Calculations on ordered Ge0.25Si0.75 (space group P-4m2) (at p = 1.5 GPa) with DFT (PBEsol) yield a frequency of the lowest Γ-point optical mode (negative values denote imaginary frequencies) of 107.9 cm⁻¹.